First-principles data

A neutral Te-site vacancy (VTe) (site 1 of 4) in Cd5Se3Te4Zn2 (P1, triclinic) (28 atoms per supercell, pure elements as reference) was studied in GGA-PBEsol, where its formation enthalpy equals 2.5 eV.

Within vdW-DF, Al substituting for Pb (AlPb) (site 1 of 2) in CaPb2SrTe4 (P2/m, monoclinic) (sublattice concentration 1/8) (remark: doubtful: it includes the strain energy of another functional's geometry) is found to have a ΔE_sub of 1.3 eV.

AlHfNbO6 (P42nm) was studied in GGA-PBEsol, where its Debye temperature from elastic wave velocities equals 612.1 K.

the Au4BaSr(100) surface (Immm, orthorhombic) (4.7 Å thick layer) was studied in HSE (remark: doubtful: it includes the strain energy of another functional's geometry), where its surface energy per unit area equals 0.6 J/m2.

Within GGA-PBEsol, a sheet of TiCrCl6 is found to have an average nearest-neighbor distance ⟨dNN⟩ of 2.352 angstrom, a thickness excluding van der Waals radii of 2.709 angstrom, a cell length a of 6.077 angstrom, an average distance between Cr and its 6 nearest neighbours of 2.347 angstrom and an average distance between Ti and its 6 nearest neighbours of 2.385 angstrom.

the Mo4Sc3(001) surface (I4/mmm, tetragonal) (12.6 Å thick layer) was studied in HISS (remark: doubtful: it includes the strain energy of another functional's geometry), where its surface energy per unit area equals 0.9 J/m2.

Within LDA (VWN), the GaSc3Zn2(11-20) surface (P-3m1, trigonal) (9.3 Å thick layer) (remark: doubtful: it includes the strain energy of another functional's geometry) is found to have a surface energy per unit area of 1.6 J/m2.

Cu substituting for Ir (CuIr) in In7Ir3 (Im-3m, cubic) (sublattice concentration 1/12) was studied in r²SCAN (remark: doubtful: the k-mesh, or the interpolation on it, may be too coarse), where its cell length a equals 9.447 angstrom, its average bond length at the dopant site (9 nearest neighbors) equals 2.795 angstrom and its change in cell volume per atom equals -0.560 %.

Within PET-OMAD-S (machine-learned potential), the scandium sesquitelluride(001) surface (Fddd, orthorhombic) (6.1 Å thick layer) is found to have a surface energy per unit area of 0.4 J/m2.

O substituting for N (ON) in Mo3N2 (R-3m, rhombohedral) (sublattice concentration 1/14) was studied in GGA-PBEsol, where its average DOS within approximately ±0.4 eV of the Fermi level equals 0.560 states/eV per atom.

The (100) surface of Ca2SnS4 (Pbam) (7.0 Å film) was studied in r²SCAN+D3(BJ), where its surface energy per unit area equals 1.1 J/m2.

FSe2SrY (P4/nmm, tetragonal) was studied in r²SCAN, where its cell volume per atom equals 24 Å³/atom.

Au2Ge2In2Mg3 (Cm, monoclinic) was studied in HSE, where its E_form equals -0.2 eV atom⁻¹.

Ca3Si4Zn2 (C2/m, monoclinic) was studied in GGA-PBEsol, where its average DOS within approximately ±0.2 eV of the Fermi level equals 0.306 states/eV per atom.

NbS3SeTe2W2 (Cm, monoclinic) was studied in r²SCAN+D3(BJ)-ATM, where its cell volume per atom equals 22 Å³/atom.

Ag2AlGaSe6Zn2 (P1, triclinic) was studied in BEEF-vdW, where its mixing enthalpy with respect to Cm AgZnGaSe3 and Cm AgZnAlSe3 equals 0.427 meV/atom.

A neutral O-site vacancy (VO) (next to 3 Li, 1 Mg and 2 Ru) in Li2MgO4Ru (P2/m, monoclinic) (supercell size: 32 atoms) was studied in r²SCAN, where its mean radial displacement of the defect's first coordination shell (positive outward) equals 0.042 angstrom and its maximum host-atom displacement equals 0.254 angstrom.

A neutral I-site vacancy (VI) in FeIK2O6 (Fm-3m, cubic) (supercell size: 40 atoms) was studied in r²SCAN+rVV10 (remark: not the ground state; doubtful: the moment doesn't fit the electron count, so bands are partly filled on this k-mesh), where its M_tot per cell equals 13.67 Bohr magnetons and its maximum spin magnetic moment on a single atom equals 4.045 Bohr magnetons.

Within HISS, the (110) surface of Co2Ni2GeSi3 (Fmm2) (6.6 Å film) is found to have a net magnetization of 0.3 μ_B/atom.

Within HSEsol+SOC, the BaGaPd2(11-20) surface (R-3m, rhombohedral) (8.8 Å thick layer) (remark: doubtful) is found to have an average DOS within approximately ±0.2 eV of the Fermi level of 0.479 states/eV per atom.

Ag substituting for Si (AgSi) in titanium disilicide (P3_212, trigonal) (sublattice concentration 1/18) was studied in SOGGA, where its average DOS within approximately ±0.4 eV of the Fermi level equals 0.527 states/eV per atom.

Y substituting for Ca (YCa) in BaCaS2 (P6_3/mmc, hexagonal) (sublattice concentration 1/8) was studied in r²SCAN+SOC, where its ΔE_sub equals 0.2 eV.

Al2As2Ga2NP (C2, monoclinic) was studied in rSCAN (remark: doubtful: it includes the strain energy of another functional's geometry), where its mixing enthalpy with respect to I-42m Ga4NPAs2 and I-42m Al4NPAs2 equals -2.117 meV/atom.

Within HLE17, Lu substituting for Sc (next to 4 Cu, 7 Ga and 4 Sc) in Sc3Cu2Ga3 (Cmcm) (1 in 18) is found to have an average DOS within approximately ±0.4 eV of the Fermi level of 0.783 states/eV per atom.